Computed values

rVV10 predicts that dinickel germanide (Ni2Ge) (P63/mmc, #194) has a DOS within ~0.4 eV of EF of 0.628 states/eV per atom.
HSE gives Sc2PS (Pmmn, #59) a DOS within ~0.4 eV of EF of 0.288 states/eV per atom.
r2SCAN+SOC gives CaPdBi (Pnma) a DOS within ~0.4 eV of EF of 0.443 states/eV per atom.
GGA-PBEsol gives a neutral zinc-on-palladium antisite in Zr2PdZn2 (P4/mbm, #127) (supercell of 30 atoms) a DOS within ~0.4 eV of EF of 0.772 states/eV per atom.
v2-sregTM predicts that a neutral copper-on-antimony antisite (site 3 of 3) in Sr2AgCu3Sb4 (P-4m2, #115) (supercell of 40 atoms) has a DOS within ~0.4 eV of EF of 0.301 states/eV per atom.
r²SCAN gives NiAuSn8Sb10 (Cmmm, #65) a DOS within ~0.4 eV of EF of 0.520 states/eV per atom.
GGA-PBEsol predicts that nickel-site aluminum in beta1-trinickel silicide (sublattice concentration 1/24) has a DOS within ~0.4 eV of EF of 0.488 states/eV per atom.
WC predicts that a neutral Sr interstitial in SrRh2O6 (P-31m) (27-atom cell) has a DOS within ~0.4 eV of EF of 0.689 states/eV per atom, a spin polarisation near the Fermi level of -8.95 %, a total magnetic moment per cell of 6.776 μ_B and a max. atomic spin moment ms of 0.619 μ_B.
r²SCAN predicts that aluminum-site cobalt (11-fold site) in IrAl3 (P63/mmc, #194) (16.7% Co doping) has a DOS within ~0.4 eV of EF of 0.495 states/eV per atom.
LDA gives Ni8AgCu4Sn3 (Pmmm) a DOS within ~0.4 eV of EF of 0.491 states/eV per atom.
HSE03 predicts that a neutral Si vacancy (site 3 of 7) in Sn8Si7C (P1) (32-atom cell) has a DOS within ~0.4 eV of EF of 0.158 states/eV per atom.
GGA-PBEsol gives a neutral vacancy on the aluminum sublattice (site 3 of 3) in Sc6ZnAl5 (Cmmm, #65) (supercell of 36 atoms) a DOS within ~0.4 eV of EF of 0.615 states/eV per atom.
r2SCAN-L predicts that TiNbWAl (F-43m, #216) has a DOS within ~0.4 eV of EF of 0.606 states/eV per atom.
GGA-PBEsol predicts that nickel-site iron (5-fold site) in Y2CoNi3As4 (C222, #21) (sublattice concentration 1/9) (remark: doubtful: it relaxed to a cell whose proportions differ from the given one's by over 8%) has a DOS within ~0.4 eV of EF of 0.545 states/eV per atom, a spin polarisation near the Fermi level of -14.25 %, a total magnetic moment per cell of 2.295 μ_B and a max. atomic spin moment ms of 0.688 μ_B.
HSE gives a neutral vacancy on the antimony sublattice in Sc10Sn3Sb3 (P-62m, #189) (supercell of 32 atoms) a DOS within ~0.4 eV of EF of 0.647 states/eV per atom.
r2SCAN+D3(BJ) gives a neutral Rh vacancy (next to 8 Rh and 4 Ru) in RuRh5Pd2 (I4/mmm) (32-atom cell) a DOS within ~0.4 eV of EF of 1.323 states/eV per atom.
MS-B86bl predicts that Zr3TiPt4Pd8 (I4/mmm, #139) (remark: doubtful: the average over energy may be far from the value at the Fermi level itself, and can even change the other way) has a DOS within ~0.4 eV of EF of 0.438 states/eV per atom.
TM gives a neutral vacancy on the zinc sublattice (next to 3 Pd, 4 Pt and 1 Zn) in Pt3Pd2Zn4 (P-3m1, #164) (supercell of 36 atoms) a DOS within ~0.4 eV of EF of 0.354 states/eV per atom.
GGA-PBEsol gives Pd8Al7Ga (I4/mmm) (close pair) a DOS within ~0.4 eV of EF of 0.339 states/eV per atom and a pairwise interaction energy ΔE_int (positive = repulsive) of -0.003 eV.
GGA-PBEsol gives Hf substituting for Nb (site 1 of 2) in Nb3CN2 (R32) (1 in 24) a DOS within ~0.4 eV of EF of 0.361 states/eV per atom.
vdW-DF2 gives a neutral vacancy on the vanadium sublattice (site 2 of 4) in V15Ru (Pm-3m, #221) (supercell of 32 atoms) a DOS within ~0.4 eV of EF of 1.409 states/eV per atom.
PBEsol+SOC predicts that HfTaSi2C4 (P3m1, #156) has a DOS within ~0.4 eV of EF of 0.253 states/eV per atom.
HSE gives Sn substituting for Sb in Sc2AsSb (R-3m) (1 in 7) a DOS within ~0.4 eV of EF of 0.180 states/eV per atom.
r2SCAN+rVV10 gives nickel-site gold in La4Pt3Ni (Pmm2, #25) (sublattice concentration 1/4) (remark: doubtful: the average over energy may be far from the value at the Fermi level itself, and can even change the other way) a DOS within ~0.4 eV of EF of 0.725 states/eV per atom.